monoclinic Li2MgRh2O6 (C2/m) / r2SCAN / distance between the nearest rhodium and oxygen atoms 1.99 Å / distance between the nearest magnesium and oxygen atoms 2.04 Å / distance between the nearest lithium and oxygen atoms 2.09 Å
rhombohedral Tl2ScInI6 (R3) / r2SCAN+rVV10 / distance between the nearest scandium and iodine atoms 2.88 Å / distance between the nearest indium and iodine atoms 3.31 Å / distance between the nearest thallium and iodine atoms 3.47 Å
triclinic CsBaFe2Br8 (P1) / r2SCAN+U+rVV10 / distance between the nearest iron and bromine atoms 2.32 Å / distance between the nearest barium and bromine atoms 3.14 Å / distance between the nearest cesium and bromine atoms 3.53 Å
monoclinic Ba6Pd2S (P21/c) / r2SCAN / distance between the nearest barium and sulfur atoms 3.09 Å / distance between the nearest barium and palladium atoms 3.14 Å
C9H11NOS (P-1) / r2SCAN+rVV10 / distance between the nearest hydrogen and nitrogen atoms 1.02 Å / distance between the nearest carbon and hydrogen atoms 1.08 Å / distance between the nearest carbon and oxygen atoms 1.33 Å / minimum C–C interatomic distance 1.39 Å / distance between the nearest carbon and sulfur atoms 1.68 Å
tetragonal La2ZnSb4 (P-4m2) / r2SCAN+rVV10 / distance between the nearest zinc and antimony atoms 2.66 Å / minimum Sb–Sb interatomic distance 3.12 Å / distance between the nearest lanthanum and antimony atoms 3.29 Å
monoclinic Na3UNp2N6 (C2/m) / r2SCAN / distance between the nearest uranium and nitrogen atoms 2.19 Å / distance between the nearest neptunium and nitrogen atoms 2.27 Å / distance between the nearest sodium and nitrogen atoms 2.65 Å
trigonal Ti3NbSn2C2 (P3m1) / r2SCAN / distance between the nearest titanium and carbon atoms 2.13 Å / distance between the nearest niobium and carbon atoms 2.22 Å / distance between the nearest titanium and tin atoms 2.95 Å
orthorhombic Ba2PN3 (Cmcm) / r2SCAN / distance between the nearest phosphorus and nitrogen atoms 1.62 Å / distance between the nearest barium and nitrogen atoms 2.74 Å
orthorhombic NaCu2TaS4 (Ama2) / r2SCAN / distance between the nearest tantalum and sulfur atoms 2.27 Å / distance between the nearest copper and sulfur atoms 2.31 Å / distance between the nearest sodium and sulfur atoms 2.82 Å
monoclinic K2CaRhO4 (P2/m) / r2SCAN / distance between the nearest rhodium and oxygen atoms 2.03 Å / distance between the nearest calcium and oxygen atoms 2.29 Å / distance between the nearest potassium and oxygen atoms 2.60 Å
ZrPdAu2 (Pmmn) / r2SCAN / minimum Au–Au interatomic distance 2.83 Å / distance between the nearest zirconium and palladium atoms 2.85 Å
monoclinic ZrNb5C5 (C2/m) / r2SCAN / distance between the nearest niobium and carbon atoms 2.12 Å / distance between the nearest zirconium and carbon atoms 2.27 Å
CsK2TlBr4 (P2/m) / r2SCAN+rVV10 / distance between the nearest potassium and bromine atoms 3.23 Å / distance between the nearest thallium and bromine atoms 3.39 Å / distance between the nearest cesium and bromine atoms 3.49 Å
beta-Li3TiF6 / r2SCAN+U / distance between the nearest lithium and fluorine atoms 1.84 Å / distance between the nearest titanium and fluorine atoms 1.91 Å
triclinic Hg2WBr8 (P-1) / r2SCAN+rVV10 / distance between the nearest tungsten and bromine atoms 2.43 Å / distance between the nearest mercury and bromine atoms 2.59 Å
Ti3TaIn2 (P-3m1) / r2SCAN / distance between the nearest titanium and indium atoms 2.79 Å / distance between the nearest titanium and tantalum atoms 2.88 Å
orthorhombic ZnN6O14 (Fdd2) / r2SCAN+rVV10 / distance between the nearest nitrogen and oxygen atoms 1.09 Å / distance between the nearest zinc and oxygen atoms 2.02 Å
monoclinic Tl2Pb2TeO6 (C2/m) / r2SCAN / distance between the nearest tellurium and oxygen atoms 1.95 Å / distance between the nearest lead and oxygen atoms 2.37 Å / distance between the nearest thallium and oxygen atoms 2.55 Å
monoclinic Y2Pt2Al3 (C2/m) / r2SCAN / distance between the nearest platinum and aluminum atoms 2.53 Å / distance between the nearest yttrium and platinum atoms 2.98 Å
LaCu4Ag (F-43m) / r2SCAN / minimum Cu–Cu interatomic distance 2.52 Å / distance between the nearest copper and silver atoms 3.00 Å / distance between the nearest lanthanum and copper atoms 3.01 Å
triclinic FeV4O12 (P1) / r2SCAN+U / distance between the nearest vanadium and oxygen atoms 1.61 Å / distance between the nearest iron and oxygen atoms 1.95 Å
monoclinic In2CrZr2Se6 (C2/m) / r2SCAN+rVV10 / distance between the nearest chromium and selenium atoms 2.59 Å / distance between the nearest zirconium and selenium atoms 2.68 Å / distance between the nearest indium and selenium atoms 3.11 Å
orthorhombic TiPdZn (Ama2) / r2SCAN / distance between the nearest palladium and zinc atoms 2.68 Å / distance between the nearest titanium and zinc atoms 2.71 Å